Calculated properties

crystal, space group, system, method, remark, result
B-Ta2O5, C2/c, "N on the O site (NO) (site 2 of 3), 5% N", PBEsol, -, net spin moment of the cell 1 μB
VPtSi, F-43m, -, PBEsol, -, volume 15.9 Å³/atom
Na2ZnHfO4 (010), C2/m, 6.3 Å film, r2SCAN, -, ionization potential 5.14 eV
Sn2Pb5Si, Pm, -, LDA, -, volume 33.6 Å³/atom
YSc2N3, C2/m, "neutral Sc self-interstitial (Sc_i), 24-atom cell", PBE, -, largest shift of a host atom 0.416 Å
ZnFe2O4, I41/amd, "neutral O-site vacancy (VO), 28-atom cell, from the pure elements", optB88-vdW, -, formation energy 3.77 eV
hcp Co, P63/mmc, "(0001) surface, 13.9 Å film", PBE, -, magnetic moment 1.63 μB/atom
SnPtS2Se2, P2/m, -, r²SCAN+rVV10, -, hole mass (harmonic mean over directions) 0.538 m_e
6R-TaS2, -, "neutral interstitial B atom (B_i), 24-atom cell", vdW-DF, -, density of states within about 0.4 eV of the Fermi level 0.421 states/eV per atom
FePdSi4, R-3m, "Ag on the Pd site (AgPd), 1 in 4", LDA, doubtful: it includes the strain energy of another functional's geometry, substitution energy 1.93 eV
CoNiCu (100), Imm2, 3.7 Å film, PBEsol, -, magnetic moment 0.89 μB/atom
SbI3, P-31m, "neutral Li interstitial, 24-atom cell", PBE+D3(BJ), -, largest shift of a host atom 0.095 Å